{"formula": "KFeS₂", "sg": "#14", "xc": "r²SCAN", "total magnetic moment per atom [Bohr magnetons per atom]": 0.0}
{"formula": "HoRhO3", "sg": "P21/m", "xc": "r²SCAN+U", "remark": "4f moments left out", "total magnetic moment per atom [Bohr magnetons per atom]": 0.0}
{"formula": "Dy₂Ni₂PbSb", "sg": "#115", "xc": "r²SCAN", "remark": "4f moments left out", "total magnetic moment per atom [Bohr magnetons per atom]": 0.0}
{"formula": "Ni₄Nb₂O₉", "sg": "#158", "xc": "r²SCAN+U", "remark": "the magnetic order is undecided", "total magnetic moment per atom [Bohr magnetons per atom]": 0.0}
{"formula": "Bi₂Se₂S", "sg": "#166", "xc": "HSE06+D3", "total magnetic moment per atom [Bohr magnetons per atom]": 0.0}
{"formula": "SrCaPbMoO₆", "sg": "#7", "xc": "r²SCAN", "total magnetic moment per atom [Bohr magnetons per atom]": 0.0}
{"formula": "Li3Ca2N2", "sg": "R-3m", "xc": "r²SCAN", "total magnetic moment per atom [Bohr magnetons per atom]": 0.0}
{"formula": "LiAlSi", "sg": "#216", "xc": "r²SCAN", "total magnetic moment per atom [Bohr magnetons per atom]": 0.0}
{"formula": "filled Re3B-type V₃PN", "xc": "GGA-PBEsol", "total magnetic moment per atom [Bohr magnetons per atom]": 0.0}
{"formula": "CaAlTiN₃", "sg": "#9", "xc": "GGA-PBEsol", "total magnetic moment per atom [Bohr magnetons per atom]": 0.0}
{"formula": "FeCo₂B", "sg": "#62", "xc": "r²SCAN", "total magnetic moment per atom [Bohr magnetons per atom]": 1.4}
{"formula": "chalcopyrite CuBSe₂", "xc": "r²SCAN", "total magnetic moment per atom [Bohr magnetons per atom]": 0.0}
{"formula": "MnFe₃(PO₄)₄", "sg": "#7", "xc": "r²SCAN+U", "total magnetic moment per atom [Bohr magnetons per atom]": 0.0}
{"formula": "Cr₂PN₃", "sg": "#36", "xc": "r²SCAN", "total magnetic moment per atom [Bohr magnetons per atom]": 0.0}
{"formula": "In3Mo4Se8", "sg": "R-3m", "xc": "r²SCAN", "total magnetic moment per atom [Bohr magnetons per atom]": 0.0}
{"formula": "Zr3Se4", "sg": "Cmmm", "xc": "r²SCAN", "total magnetic moment per atom [Bohr magnetons per atom]": 0.0}
{"formula": "WAl", "sg": "#129", "xc": "GGA-PBEsol", "total magnetic moment per atom [Bohr magnetons per atom]": 0.0}
{"formula": "Sc₃S₄", "sg": "#65", "xc": "r²SCAN", "total magnetic moment per atom [Bohr magnetons per atom]": 0.0}
{"formula": "La₃ThSi₈", "sg": "#191", "xc": "r²SCAN", "total magnetic moment per atom [Bohr magnetons per atom]": 0.0}
{"formula": "GaSe", "sg": "#12", "xc": "r²SCAN+rVV10", "total magnetic moment per atom [Bohr magnetons per atom]": 0.0}
{"formula": "half-Heusler TaCoSn", "xc": "r²SCAN", "total magnetic moment per atom [Bohr magnetons per atom]": 0.0}
{"formula": "TiTaO₄", "sg": "#35", "xc": "r²SCAN", "remark": "the magnetic order is undecided", "total magnetic moment per atom [Bohr magnetons per atom]": 0.2}
{"formula": "RhIr₄", "sg": "#71", "xc": "r²SCAN", "total magnetic moment per atom [Bohr magnetons per atom]": 0.0}
{"formula": "Li2AuSn", "sg": "F-43m", "xc": "GGA-PBEsol", "total magnetic moment per atom [Bohr magnetons per atom]": 0.0}